Computed values

Compound; Space group; System; Functional; Computed smallest direct gap [eV]
GeSc₂Te₄; R-3m, no. 166; (0001) in-plane biaxial strain of +1.5%, no out-of-plane cell relaxation; DFT-HSE06; 1.544
Sc₂Se₄Sn; C2/m, no. 12; -; DFT-HSE06; 1.489
AlBN2; P3m1; -; DFT-r2SCAN; 5.675
BBr₂Mg₂O₃Rb; R32, no. 155; -; DFT-PBEsol; 4.412